First-principles data

monoclinic MgFe$_2$Br$_8$ in C2/m, #12
functional: r2SCAN+U+rVV10
calculated direct gap E$_g$^dir: 2.09 eV

rhombohedral FrCeTe$_2$ in R$\bar{3}$m, #166
functional: HSE06 hybrid DFT
calculated direct gap E$_g$^dir: 2.32 eV